| formula | space group | theory | theoretical energy gap [eV] |
|---|---|---|---|
| Na2O3Si | No. 36 | hybrid DFT (HSE06) | 5.7 |